Simulation summary

formula; system; functional; remark; switching barrier [meV per formula unit]; energy of the reversed state relative to the start, with the dopants left in place [meV per formula unit]; spontaneous polarization (half the charge switched along c) [μC/cm²]
wurtzite GaN alloyed with Ca and Ta at 25% and 12.5% of the cation sites, respectively; stress-free, one quasi-random Ga30Ca12Ta6N48 cell, uniform polarization reversal through the layered hexagonal structure; r²SCAN+rVV10; not checked against measurements; 215.6; 12.5; 117.3